Computed values

compound; case; functional; remark; result
(101)-oriented α-cristobalite SiO2 with a single-silanol surface concentration of 4.9 × 10¹⁴ cm⁻²; "O atom (in C3H11AlNO3; bonded to H and O; accepting an H bond from O) of the adsorbed product of the step O-AlH2(NMe3)* + O3 → O-AlH(NMe3)(OOOH)* (earlier: AlH3(NMe3) binds at O-H and loses H as H2), surface coverage 0.61 nm⁻²"; r²SCAN+rVV10; the product may have lower forms; "d(O–H) 0.97 Å; bonded O–O distance 1.44 Å; accepted H-bond length (H···acceptor, O donor) 1.92 Å; height h above the top non-H atom of the adsorbate-free slab 2.2 Å"
hydroxylated (-111)-oriented monoclinic HfO2 surface with 2.3 × 10¹⁴ terminal and 2.3 × 10¹⁴ bridging OH per cm²; "band of the W-F stretch of F bonded to Hf and W (mixed with the Hf-F stretch of F bonded to Hf and W; skeletal bend at W bonded to five F and two O; one mode per cell) at the reacting site after the step O-H* + WF6 → O-WF5* + HF, lateral cell size 1.3 nm²"; r²SCAN+rVV10; "other bonds also changed, which the equation doesn't show; the product may have lower forms"; "mean length of the bonds involved in the stretch 2.098 Å; Cartesian interatomic force constant along the bond 4.1 eV/Å²; relative weight of the specified vibration in the band 37 %"